DFT results

PuGa3 [R-3m]; DFT (r2SCAN); absolute value of the spin moment μS at the Pu site (SOC included) 4.67 Bohr magnetons
Li3PaPu2S6 [C2/m]; DFT (r2SCAN); absolute value of the spin moment μS at the Pa site (SOC included) 0.89 Bohr magnetons; absolute value of the spin moment μS at the Pu site (SOC included) 4.75 Bohr magnetons; total spin mag. moment incl. SO coupling 11.61 μB per formula unit
Ni2YbH6 [P6/mmm, #191]; DFT (r2SCAN); absolute value of the spin moment μS at the Yb site (SOC included) 0.24 Bohr magnetons
AcFe2RhO8 [P2/m, #10]; r2SCAN+U; absolute value of the spin moment μS at the Fe site (SOC included) 3.68 Bohr magnetons; absolute value of the spin moment μS at the Rh site (SOC included) 0.52 Bohr magnetons
CsNpS2O8 [P21/c, #14]; DFT (r2SCAN); absolute value of the spin moment μS at the Np site (SOC included) 3.44 Bohr magnetons; total spin mag. moment incl. SO coupling 3.89 μB per formula unit
AmPN3 [C2221, #20]; DFT (r2SCAN); absolute value of the spin moment μS at the Am site (SOC included) 4.62 Bohr magnetons; total spin mag. moment incl. SO coupling 4.85 μB per formula unit
VHf3P4 [P3m1, #156]; DFT (r2SCAN); absolute value of the spin moment μS at the V site (SOC included) 1.59 Bohr magnetons
Pu2Sc2CBi2 [I4/mmm, #139]; DFT (r2SCAN); absolute value of the spin moment μS at the Pu site (SOC included) 4.54 Bohr magnetons; absolute value of the spin moment μS at the Sc site (SOC included) 0.18 Bohr magnetons; absolute value of the spin moment μS at the C site (SOC included) 0.19 Bohr magnetons; total spin mag. moment incl. SO coupling 11.65 μB per formula unit
Mn3WHf2 [R-3m, #166]; DFT (r2SCAN); absolute value of the spin moment μS at the Hf site (SOC included) 0.46 Bohr magnetons; absolute value of the spin moment μS at the W site (SOC included) 0.49 Bohr magnetons; absolute value of the spin moment μS at the Mn site (SOC included) 2.06 Bohr magnetons; total spin mag. moment incl. SO coupling 3.80 μB per formula unit
Cu2TlCs2Cl7 [I4/mmm, #139]; r2SCAN+rVV10; absolute value of the spin moment μS at the Cu site (SOC included) 0.47 Bohr magnetons
Co2CuPbF8 [Cmmm, #65]; r2SCAN+U; absolute value of the spin moment μS at the Cu site (SOC included) 0.77 Bohr magnetons; absolute value of the spin moment μS at the Co site (SOC included) 2.63 Bohr magnetons
RbTl2Cu2F7 [I4/mmm]; r2SCAN+U; absolute value of the spin moment μS at the Cu site (SOC included) 0.79 Bohr magnetons
Cs3Sb2 [C2/c, #15]; r2SCAN+rVV10; absolute value of the spin moment μS at the Sb site (SOC included) 0.13 Bohr magnetons; total spin mag. moment incl. SO coupling 0.90 μB per formula unit
NaUI4Cl2 [C2]; r2SCAN+U; absolute value of the spin moment μS at the U site (SOC included) 1.22 Bohr magnetons
PtNiBi2O8 [P2/m, #10]; r2SCAN+U; absolute value of the spin moment μS at the Ni site (SOC included) 1.64 Bohr magnetons
uranium nitride bromide (UNBr) [R-3m, #166]; r2SCAN+rVV10; absolute value of the spin moment μS at the U site (SOC included) 1.45 Bohr magnetons; total spin mag. moment incl. SO coupling 1.87 μB per formula unit